Computed values

CaGa$_{2}$SiO$_{6}$ (P-1)
functional: r²SCAN
magnetic moment: 0.0 μB/atom

Sr$_{3}$PdO$_{4}$ (P2/m)
functional: HSE06
calculated minimum vertical gap between the valence and conduction bands: 2.16 eV
calculated E$_{g}$^SOC: 1.86 eV

Rb$_{2}$HfGeO$_{5}$ (Cmcm)
functional: DD-RSH-CAM with spin-orbit coupling
calculated energy band gap: 7.3 eV

Cs$_{2}$Y$_{6}$Ge$_{5}$Se$_{7}$ (P1)
functional: r²SCAN
shear modulus: 19 GPa
Young's modulus: 49 GPa

LuY$_{3}$Ti$_{4}$O$_{14}$ (C2/c)
functional: r²SCAN
V/N: 12 A^3/atom

TlPaO$_{4}$ (I4$_{1}$/a)
functional: r²SCAN
calculated minimum vertical gap between the valence and conduction bands: 2.14 eV

CsPd2Rh2O8 (Cmcm)
functional: r²SCAN
formation energy from the elements: -0.9 eV per atom

(11-2)-oriented LiZn$_{3}$InS$_{5}$ surface (C2)
functional: r2SCAN+rVV10
surface energy per unit area: 0.7 J/m2

Zn$_{2}$GaO$_{2}$N (Cmc2$_{1}$)
functional: r²SCAN
electron band mass: 0.20 mₑ

K$_{2}$Th$_{2}$Se$_{5}$ (Cmc2$_{1}$)
functional: r²SCAN
V/N: 34 A^3/atom

Ti$_{2}$AgCd (P4mm)
functional: r²SCAN
V/N: 18 A^3/atom

LiSr$_{4}$B$_{3}$N$_{6}$ (Im-3m)
functional: an estimate of Ce³⁺'s light (r2SCAN+U ΔSCF and a learned potential's force constants)
estimated Stokes shift of the Ce³⁺ emission: 0.21 eV
est. emission FWHM per band (Ce³⁺ doublet, 300 K): 187 meV

(010)-oriented NaNb$_{2}$O$_{4}$ surface (Pmmn)
functional: r²SCAN
surface energy per unit area: 0.5 J/m2

(112)-oriented TaGa$_{2}$Al surface (I4/mmm)
functional: r²SCAN
surface energy per unit area: 1.4 J/m2

LiVO$_{2}$(OH)$_{2}$ (C2)
functional: HSE06
calculated minimum vertical gap between the valence and conduction bands: 5.52 eV

KCu3O4 (P4/mmm)
functional: r2SCAN+U+rVV10
shear modulus: 32 GPa
Young's modulus: 82 GPa